CaCdGa (C2/m) | r²SCAN+rVV10 | shear modulus: 35 GPa | Young's modulus: 85 GPa
UZr2N3 (Pnma) | r2SCAN | formation energy: -1.80 eV/atom
Zr3Rh7Si4 (C2/m) | r2SCAN | shear modulus: 93 GPa | Young's modulus: 244 GPa
intermetallic Ba₃Pt₄Bi₄ (Immm), (011) facet | r2SCAN (remark: perhaps lowered by a distortion) | surface energy: 0.56 J/m2
scandium selenide Sc₅Se₃ (Pnma) | r²SCAN+rVV10 | magnetic moment: 0.00 μB/atom
In₆S₂Se₃ (R3̄m) | r²SCAN+rVV10 | bulk modulus: 43 GPa
strontium vanadium oxide SrV₄O₈ (C2/m) | r²SCAN+U (remark: the magnetic order is undecided) | magnetic moment: 0.46 μB/atom
titanium nitride Ti₆N₅ (C2/m) | r²SCAN+rVV10 | elongation of the equilibrium shape: 1.03 | flatness of the equilibrium shape: 1 | share of the equilibrium shape on its main form of face: 67 % | mean surface energy of the equilibrium shape: 1.936 J/m² | formation energy of a 5 nm particle: -1.742 eV per atom | sphericity of the equilibrium shape: 0.81
zinc manganese sulfide ZnMn₂S₄ (Fd3̄m), (311) facet | r2SCAN | surface energy: 0.56 J/m2
Zr16In8CN7 (P-3m1), no spin | r2SCAN | density: 7.34 g/cm³ | cohesive energy: 5.91 eV/atom | states at Fermi level: 0.40 per eV per atom
GeSe₄Zn₂ (I4̄2m) | r2SCAN | magnetic moment: 0.00 μB/atom
strontium samarium selenide SrSm₂Se₄ (I4̄2d) | HSE06 (remark: 4f levels left out) | theoretical band gap: 2.54 eV